Computed values

Q: What does PBEsol on r²SCAN geometries give for vacancy-mediated migration of Pd in tetragonal Si2W (I4/mmm) (substitutional on the W site, paired with V_W) (remark: the same calculation in r2SCAN missed its lab check; may not be converged with the cell's size; an upper bound)?
A: The activation energy of diffusion at a fixed vacancy concentration is 6.41 eV.